DFT results

Task: estimate the DFT-r2SCAN result for a neutral missing Sr atom in Sr2AgCu3Sb4 (P-4m2) (40-atom cell).
Answer: DOS near EF (about ±0.4 eV) 0.337 states/eV per atom

Task: estimate the DFT-r2SCAN result for substitutional Ag on the Cu site in MgCu2In (P63/mmc) (1 in 12).
Answer: DOS near EF (about ±0.4 eV) 0.268 states/eV per atom